DFT results

We ran r2SCAN+rVV10 on C12H14Br2N2PdS (P-1) and found that its main component V_zz of the EFG tensor at S is -19.4 ×10²¹ V/m², its sulfur electric field gradient (EFG) asymmetry parameter is 0.57, its absolute value of the nuclear quadrupole coupling constant of sulfur is 32.6 MHz and its highest pure quadrupole resonance frequency of sulfur is 17.2 MHz.